DFT results

At the r²SCAN+rVV10 level, the monoclinic CoGe (110)/hexagonal CaAgAs (0001) interface (remark: this method failed a lab check: work of separation) shows a W_sep of 1.24 J m⁻².
At the r²SCAN+rVV10 level, the cubic ZrOS (110)/cubic GaAs (110) interface shows a W_sep of 1.22 J m⁻², a shortest nearest-neighbour distance across the interface of 2.42 Å and a dipole potential step across the interface of -0.164 eV.